## V_O near the Al2O3/4H-SiC(0001) interface, a-Al2O3/4H-SiC(000-1) C-face, interface 2, 5.3 Å into the a-Al2O3, site bonded to 3 Al
HISS results
remark: one site in one model; shallow levels aren't counted; a lower structure may be missing
stable charge with the Fermi level at the VBM of 4H-SiC: 2 e
stable charge with the Fermi level at the CBM of 4H-SiC: 0.00 e

## zinc-blende silicon carbide, Zn-on-C substitution (Zn_C), 300 K, defect conc. 1E20/cm3, q = +1, 3 unpaired e⁻, relaxation-time approx., excl. free-carrier scattering
r2SCAN + T-matrix and Boltzmann transport results
remark: this method missed its lab check on dopants that give free carriers; the defect's scattering is probably a little low; leaves out scattering by the defect's spin or reorientation; may not be converged in the phonon mesh
phonon frequency (below which 50% of the heat is carried): 2.0 THz
phonon mean free path (below which 50% of the heat is carried): 2500 nm